Calculated properties

At the PBEsol on HSE06 geometries level, P on Si's site next to a vacancy of C in 4H-SiC in P63mc (4H polytype, charge +2, spin 1/2, on the quasi-cubic site of C and the quasi-cubic site of Si, about C3v symmetry, nucleus: C with 1 P at 1.81 Å and 3 Si at 1.91 to 1.93 Å, 1.81 Å from the atom with the most spin, mean of 3 alike) shows an isotropic HFCC for ¹³C of 20.4 MHz, a dipolar part of the ¹³C hyperfine interaction, (A∥ − A_iso)/2 of 5.05 MHz and a spin density integrated over the atom's Voronoi cell of 0.051 electrons.
At the r2SCAN on HSE06 geometries level, a H interstitial defect (H_i) in diamond (C) (charge 0, spin 1/2, about D3d symmetry, nucleus: C with 4 C at 1.52 to 1.54 Å, 3.68 Å from the atom with the most spin, mean of 6 alike) (remark: in a test radical the isotropic part was over 25% off the all-electron value) shows an isotropic HFCC for ¹³C of 9.56 MHz and a dipolar part of the ¹³C hyperfine interaction, (A∥ − A_iso)/2 of 0.91 MHz.